First-principles data

* Nb1 Si2 [P6_222, no. 180], O hopping between interstitial positions: DFT-r2SCAN (remark: not checked against measurements; reaching this path from the most stable site may cost more) migration energy Em within the (001) plane excluding ZPE 0.55 eV, zero-point-corrected activation energy for migration in the (001) plane 0.53 eV
* Ti [P6_3/mmc, no. 194], Ar hopping between interstitial positions: PBEsol on rescaled r2SCAN geometries (remark: not checked against measurements) migration energy Em within the (001) plane excluding ZPE 0.85 eV, Em in the (001) plane (incl. r2SCAN ZPE) 0.83 eV